protonolysis reaction TiCl2F2(g) + HF(g) → TiClF3(g) + HCl(g) | ωB97X-D3(BJ) | new Ti–F bond length in the first product: 1.74 angstrom | Mayer bond order of the new Ti-F bond in the first product: 1.00 | Hirshfeld charge of Ti in the first product: 0.74 e | length of the new hydrogen–chlorine bond in the second reaction product: 1.28 angstrom | H–Cl Mayer bond order in the second product (new bond): 0.99